Computed values

Q: What does r²SCAN give for a (100)-oriented YMgCu₄ surface in F-43m, no. 216?
A: The work function is 3.84 eV.

Task: estimate the r²SCAN result for a (211)-oriented AgPSe surface in Pnma, no. 62.
Answer: work function 5.27 eV

Q: What does r²SCAN give for a (105)-oriented CaNi₂Ge₂ surface in I4/mmm, no. 139 (no spin)?
A: The work function is 3.65 eV.

Task: estimate the PBEsol result for a (0001)-oriented Zr₅Ge₃ surface in P6₃/mcm, no. 193.
Answer: work function 3.38 eV

Task: estimate the r²SCAN result for a (210)-oriented ThGe surface in Pnma, no. 62.
Answer: work function 3.50 eV

Q: What does r²SCAN give for a (101)-oriented CaPt surface in Cmcm, no. 63?
A: The work function is 3.73 eV.

Task: estimate the r²SCAN result for a (11-22)-oriented Hf₆ZrTi surface in P-6m2, no. 187.
Answer: work function 3.41 eV

Task: estimate the r2SCAN+rVV10 result for a (312)-oriented Th₂Ge surface in I4/mcm, no. 140.
Answer: work function 3.32 eV

Task: estimate the r²SCAN result for the (031) surface of Pd3B in Pnma.
Answer: work function 4.96 eV

Q: What does r²SCAN give for a (311)-oriented ZrVTc₂ surface in Fm-3m, no. 225?
A: The work function is 3.70 eV.

Task: estimate the r²SCAN result for a (001)-oriented Hf₃Zr₂Ge₃ surface in Cmcm, no. 63.
Answer: work function 3.41 eV

Task: estimate the r²SCAN result for a (103)-oriented ScZr₂N₃ surface in Immm, no. 71.
Answer: work function 2.01 eV